Simulation summary

| Formula | Space group | Case | Theory | Remark | Result |
|---|---|---|---|---|---|
| gaseous ReCp(CO)2(CNMe) | - | CNMe: methyl isocyanide | ωB97M-V//PBE0-D3(BJ) | - | ground-state spin multiplicity (2S+1) 1 |
| a shorted capacitor of monoclinic (P21/c) ZrO2 (001) between Ru(0001) electrodes | - | 8 cation planes thick, clamped to the polar phase's lattice, twofold axis a along the polar phase's long axis, hcp Ru strained to fit the film, abrupt single-domain model | RPBE on r2SCAN+rVV10 geometries | not checked against measurements; the electrode is strained by up to 5.5% | abs(Ez) in the film 0.0 MV/cm |
| BCl3 adsorbed on a free monolayer of h-BN | - | coverage 0.74 per nm², intact | ωB97M-V//r2SCAN+rVV10 | not checked against measurements | E_slab+ads − E_slab − E_ads,free -0.42 eV |
| substitutional F at the O site in a-InGaZnO with In:Ga:Zn = 2:1:2 | - | mean value over the sites | DD-PBE0 | a learned potential made the glass; not checked against measurements; some sites trap no further electrons; some of its traps are shallow in r2SCAN, and may ionise in a larger cell | E_CBM - E(+1/-1) -0.58 eV |
| Ti | P63/mmc, no. 194 | [2-1-10] tensile deformation with full transverse and shear relaxation | PBEsol | in r2SCAN the structure is unstable, or nearly so, even before it's strained; sensitive to the electronic smearing | true stress at 7.5% tensile strain 3.48 GPa; true stress at 10% tensile strain 3.39 GPa; true stress at 12.5% tensile strain 3.19 GPa |
| H2O/monoclinic HfO2(-111) adsorption system, bare surface | - | intact molecule, surface coverage 0.76 nm^-2 | HSE06-D3//r2SCAN+rVV10 | at best metastable, as a reacted form is lower in r2SCAN+rVV10 | E_slab+ads − E_slab − E_ads,free -1.35 eV |
| surface reaction SiCl2I2* → SiClI2* + Cl* on the Ni-terminated δ-Ni2Si(100) surface (axes b < a < c) | - | - | harmonic transition-state theory on optB88-vdW//rev-vdW-DF2 | the same calculation in rev-vdW-DF2 missed its lab check on barriers; the saddle is mainly another motion than the bond's breaking | log10(k1/s⁻¹), forward step, T = 200 °C 9.7; log10(k1/s⁻¹), forward step, T = 300 °C 10.2; log10(k1/s⁻¹), forward step, T = 400 °C 10.6; log10 of the reactive sticking coefficient at 300 °C 0.0 |
| AlAs | - | defect pair of an As vacancy and H at an interstitial site (V_As–H_i), charge state -2, Cs symmetry | RPBE at r2SCAN's lattice | - | d_min(H–Al) at the defect (64-atom host supercell, 1 k-point) 1.634 angstrom |
| gaseous Ta(GeH3)Cl4 | - | name: tetrachloro(germyl)tantalum | ωB97M-V//ωB97X-D3(BJ) | not checked against measurements | vertical IE 9.55 eV; adiabatic IP (cation undergoes rearrangement) 7.98 eV; vertical first electron affinity 2.14 eV; AEA 2.55 eV; anion vertical detachment energy 2.94 eV |
| the 180° domain wall on (11-20) in wurtzite ZnO | - | the armchair inversion boundary, at +4% biaxial strain across the polar axis | r2SCAN+rVV10 | - | avg. Zn bond length, mid-domain 1.996 angstrom; ⟨d(Zn)⟩ at the DW 1.998 angstrom; mean bond length lav of Zn at the top of the barrier to domain-wall motion 2.011 angstrom |
| Ir(111) with 1.0 F/nm² on the terrace | - | etch step *Ir + *F → IrF(g) (the Ir is an adatom, and takes F from the terrace), 1.02 nm^2 surface supercell | r2SCAN+rVV10 | not checked against measurements; the open-shell product is less sure | reaction energy of the product desorption step 4.94 eV; product desorption energy, starting from its lowest-energy adsorption mode found 6.20 eV |
| Ru(0001) (clean surface) | - | reaction Ru(tmm)(CO)3 → Ru(tmm)(CO)2* + CO* (Ru(tmm)(CO)3 = tricarbonyl(trimethylenemethane)ruthenium) at a full inhibitor layer of butanethiol (bound by BuSH → C4H9S* + ½ H2; 5.7 per nm²), in-plane cell area 1.57 nm², pressure of the gas 10 Pa | transition-state theory on optB88-vdW//r2SCAN+rVV10 | not checked against measurements; from a constrained structure, not a true saddle; the inhibitors move aside, over an unknown barrier; the top may be a constrained point on the way into the layer; with estimated vibrations | Arrhenius activation energy Ea with the adsorbed state as initial state, T = 250 °C 4.77 eV; base-10 logarithm of the unimolecular rate constant from the adsorbed state in s⁻¹ at 250 °C -33.5; decadic logarithm of the reaction probability per incident molecule at 250 °C -47.3 |
| reaction Ti(N(CH3)2)2Cl* + AlH3Cl* → TiH(N(CH3)2)2Cl* + AlH2Cl* on Al-terminated γ-TiAl(110) | - | - | rev-vdW-DF2 | this method puts whole depositions too far uphill; a bond is so stretched that an adsorbate may be little more than its pieces | reaction energy for separately adsorbed reactants and products -0.21 eV |
| Cl adlayer on PtSi(011) with Si termination, indexed with b < a < c | - | cell cross-section 1.58 nm^2 | optB88-vdW//rev-vdW-DF2 | not checked against measurements | average formation energy per adsorbate at a coverage of 7.6 nm⁻², relative to gas-phase Cl2 -2.01 eV |
| CoAl | Pm-3m, no. 221 | random distribution of Co on the Al sublattice, 11.8 per 100 lattice sites, i.e. 24% of the Al sublattice, ferromagnetic initialization | LDA on PBEsol geometries | - | average local moment magnitude 0.39 Bohr magnetons; maximum magnitude of the on-site magnetic moment 1.68 Bohr magnetons |
| L12 Al3Sc(111) / 2 atomic planes of rock-salt TiN(001) / L12 Al3Sc(111) junction | - | stacked bottom to top, 3:10:3 surface unit cells, max. strain 2.3%, parallel close-packed directions, aligned electrodes | r2SCAN + Landauer transport | this method missed its lab check on sharp joins of pure metals; an idealized interface | specific resistance 3.47 fΩ m²; mean electron reflection probability 65.3 %; area-normalised Landauer conductance, G/A 0.1881 ×10¹⁵ S/m² |
| InGaZnO4 (amorphous, low density, 4.75 g/cm³) | - | O atom (bonded to 1 In, 2 Ga and 1 Zn; to 1 In, 1 Ga and 1 Zn without the defect; 2.94 Å from the defect) at interstitial H (charge -1; as H on metal; nearest metals In at 1.7 Å, Zn at 3.2 Å, Ga at 3.4 Å, Ga at 3.7 Å and Zn at 3.8 Å) | r2SCAN | not checked against measurements; a learned potential made the glass; usually not the lowest form at this charge; without the cell's charged background, about 0.2 eV higher per unit of positive charge; with the core hole its sign may differ | O 1s XPS binding energy shift (initial-state approximation) referenced to the mean of all O sites in the defect-free film -0.37 eV; defect-induced initial-state shift in the O 1s binding energy of the same atom -0.28 eV |
| non-crystalline In–Ga–Zn oxide with [In]:[Ga]:[Zn] = 2:2:1 | - | O atom (bonded to 1 In and 2 Ga at 1.82 to 2.25 Å), defect-free, melt-quenched sample 7 | HSE06 on r2SCAN geometries | such values missed their lab check; a learned potential made the glass | ¹⁷O NMR quadrupolar coupling parameter C_Q 4.65 MHz |
| amorphous In-Zn-O with In:Zn = 5:1 | - | O atom (bonded to 3 In and 1 Zn; 2.78 Å from the defect) at an O vacancy holding one H (charge +1; as H on metal; the missing O was bonded to 3 In and 1 Zn; nearest metals In at 2.0 Å, Zn at 2.5 Å, In at 2.6 Å, In at 2.8 Å and In at 3.0 Å) | r2SCAN | such values missed their lab check; a learned potential made the glass | ¹⁷O NMR quadrupolar coupling parameter C_Q 4.04 MHz; electric field gradient asymmetry parameter 0.23 |
| HfO2 on the In-terminated InP(001) surface | - | Hf atom (bonded to 8 O at 2.03 to 2.78 Å; 3.4 Å into the amorphous HfO2 from the interface) in a stack | HSE06 | one small model of the interface | Hf IAO charge (ground state) 1.52 e |
| gas-phase dissociative electron attachment e⁻ + BMe2(OCH2CF3) → BMe2⁻ + OCH2CF3 | - | - | B2GP-PLYP-D3(BJ)//ωB97X-D3(BJ) | not checked against measurements | thermochemical threshold at 0 K 5.93 eV |
| bare W(100) | - | one impact of a neutral 15 eV He atom, incident along the normal, on a line that passes 1.08 Å from W at the top and 1.44 Å from W 1.5 Å below the top, slab at 0 K, depths below the host's highest atom, negative above it | r2SCAN molecular dynamics | one trajectory, not a mean | kinetic energy of the target slab 0.5 fs into the simulation 0.00 eV; kinetic energy of the target slab 2.9 fs into the simulation 0.00 eV; kinetic energy of the target slab 5.3 fs into the simulation 0.00 eV; kinetic energy of the target slab 7.8 fs into the simulation 0.00 eV; kinetic energy of the target slab 10.5 fs into the simulation 0.02 eV; kinetic energy of the target slab 13.6 fs into the simulation 0.18 eV |
| clean Ge(001)-2×1 | - | reaction H2O(g) → OH* + H* (dissociative adsorption) at neighbouring atoms of two dimers in one row (bare Ge and bare Ge), 2.56 nm² cell | rev-vdW-DF2//r2SCAN+rVV10 | not checked against measurements | pre-reaction adsorption energy, negative when bound -0.48 eV; energy of the product relative to the separated reactants -0.72 eV |
| gas-phase reaction Si(NHEt)(OMe)3 → Si(NH2)(OMe)3 + C2H4 | - | - | ωB97M-V//PBE0-D3(BJ) | not checked against measurements | enthalpy of activation at 298 K (one step) 296.3 kJ/mol; GTS − G_reactants at 298 K and 1 bar, single step 299 kJ/mol; GTS − G_reactants at 500 K and 1 bar, single step 300 kJ/mol; GTS − G_reactants at 700 K and 1 bar, single step 300 kJ/mol |